C in Fd-3m, Mg on C's site next to O on C's site, charge +2, spin 1, about C3v symmetry, nucleus: C with 3 C at 1.48 to 1.49 Å and 1 Mg at 1.87 Å, with the most spin, mean of 3 alike / r²SCAN on HSE06 geometries (remark: in a test radical the isotropic part was over 25% off the all-electron value) / isotropic ¹³C hyperfine coupling a: 36.2 MHz / axial ¹³C hyperfine coupling b (A∥ = a + 2b): 24.0 MHz